DFT results

Crystal, Symmetry, Method, Result
BeMgCsBr5, "P1, No. 1", DFT-PBEsol, G_Hill 4.18 GPa; polycrystalline Young's modulus (Hill) 10.68 GPa; Poisson's ratio (Voigt–Reuss–Hill average) 0.277; aggregate compressional wave velocity VP 1.939 km/s; polycrystalline shear wave velocity 1.078 km/s
ordered MgS0.8Se0.2, "C2/m, No. 12", PET-OMat-S (machine-learned potential), G_Hill 48.75 GPa; polycrystalline Young's modulus (Hill) 119.1 GPa; Poisson's ratio (Voigt–Reuss–Hill average) 0.222; aggregate compressional wave velocity VP 6.789 km/s; polycrystalline shear wave velocity 4.059 km/s; Debye temperature derived from elastic moduli 506.1 K
SnSrSO6, "P312, No. 149", SevenNet-l3i5+D3(BJ) (machine-learned potential), G_Hill 47.40 GPa; polycrystalline Young's modulus (Hill) 124.1 GPa; elastic modulus C11 232.0 GPa; elastic modulus C12 119.2 GPa; elastic modulus C13 55.23 GPa; elastic modulus C33 125.4 GPa
ordered WGe0.5Si1.5, "P4/nmm, No. 129", PET-OMAD-S (machine-learned potential), G_Hill 161.2 GPa; polycrystalline Young's modulus (Hill) 384.3 GPa; elastic modulus C11 433.1 GPa; elastic modulus C12 66.06 GPa; elastic modulus C13 98.14 GPa; elastic modulus C33 488.7 GPa
Nb3Ta2Ti, "P4/mmm, No. 123", PET-OMAD-S (machine-learned potential), G_Hill 16.30 GPa; polycrystalline Young's modulus (Hill) 47.14 GPa; elastic modulus C11 174.6 GPa; elastic modulus C12 127.2 GPa; elastic modulus C13 131.7 GPa; elastic modulus C33 169.7 GPa
GaBa2SbO6, "Fm-3m, No. 225", DFT-PBEsol, G_Hill 88.58 GPa; polycrystalline Young's modulus (Hill) 223.1 GPa; elastic modulus C11 234.9 GPa; elastic modulus C12 114.0 GPa; elastic modulus C44 114.4 GPa
Au2MoTa3, "Amm2, No. 38", PET-OMat-S (machine-learned potential), G_Hill 58.81 GPa; polycrystalline Young's modulus (Hill) 160.0 GPa; highest Γ-point phonon frequency of the simulation cell 196.2 cm-1; Poisson's ratio (Voigt–Reuss–Hill average) 0.360; aggregate compressional wave velocity VP 4.047 km/s; polycrystalline shear wave velocity 1.892 km/s
IrPTe, P213, PET-OMat-S (machine-learned potential), G_Hill 98.91 GPa; polycrystalline Young's modulus (Hill) 245.4 GPa; elastic modulus C11 321.4 GPa; elastic modulus C12 75.59 GPa; elastic modulus C44 85.51 GPa; Poisson's ratio (Voigt–Reuss–Hill average) 0.240
ordered Hg0.5Zn0.5Se0.75Te0.25, "P-4m2, No. 115", DFT (LDA), G_Hill 18.02 GPa; polycrystalline Young's modulus (Hill) 49.16 GPa; elastic modulus C11 90.13 GPa; elastic modulus C12 38.02 GPa; elastic modulus C13 52.45 GPa; elastic modulus C33 77.23 GPa
Zn4NiY, "P-6m2, No. 187", MACE-MPA-0 (machine-learned potential), G_Hill 51.95 GPa; polycrystalline Young's modulus (Hill) 131.0 GPa; elastic modulus C11 156.5 GPa; elastic modulus C12 63.33 GPa; elastic modulus C13 54.28 GPa; elastic modulus C33 166.5 GPa
AlZn2NO2, "Cmc2_1, No. 36", PET-OMat-S (machine-learned potential), G_Hill 61.31 GPa; polycrystalline Young's modulus (Hill) 161.0 GPa; Poisson's ratio (Voigt–Reuss–Hill average) 0.313; aggregate compressional wave velocity VP 6.843 km/s; polycrystalline shear wave velocity 3.570 km/s; Debye temperature derived from elastic moduli 523.5 K
AlRuNb, "Cmcm, No. 63", MACE-MPA-0 (machine-learned potential), G_Hill 82.06 GPa; polycrystalline Young's modulus (Hill) 212.2 GPa; Poisson's ratio (Voigt–Reuss–Hill average) 0.293; aggregate compressional wave velocity VP 6.045 km/s; polycrystalline shear wave velocity 3.270 km/s; Debye temperature derived from elastic moduli 431.8 K
GaCdAsS, "R3m, No. 160", PET-OMAD-S+D3(BJ) (machine-learned potential), G_Hill 25.87 GPa; polycrystalline Young's modulus (Hill) 68.78 GPa; elastic modulus C11 105.1 GPa; elastic modulus C12 47.55 GPa; elastic modulus C13 43.77 GPa; elastic modulus C33 125.5 GPa
NaBVO4, "I-4, No. 82", MACE-MPA-0 (machine-learned potential), G_Hill 19.99 GPa; polycrystalline Young's modulus (Hill) 53.36 GPa; elastic modulus C11 96.84 GPa; elastic modulus C12 26.37 GPa; elastic modulus C13 39.95 GPa; elastic modulus C33 79.28 GPa
BeMgSn2As4, I-42m, DFT-PBEsol, G_Hill 30.02 GPa; polycrystalline Young's modulus (Hill) 77.03 GPa; elastic modulus C11 92.51 GPa; elastic modulus C12 44.55 GPa; elastic modulus C13 46.47 GPa; elastic modulus C33 74.98 GPa
Li2ScO2F, P-3m1, PET-OMAD-S (machine-learned potential), G_Hill 57.09 GPa; polycrystalline Young's modulus (Hill) 142.8 GPa; elastic modulus C11 246.6 GPa; elastic modulus C12 72.60 GPa; elastic modulus C13 29.41 GPa; elastic modulus C33 145.9 GPa